{"compound": "monoclinic FeMo₂Ni₂", "space_group": "C2/m", "method": "LAK", "remark": "not the ground state; doubtful: it includes the strain energy of another functional's geometry", "excess enthalpy over a mechanical mixture of C2/m Fe₃Ni₂ and C2/m Mo₃Ni₂ [meV per atom]": 87.12}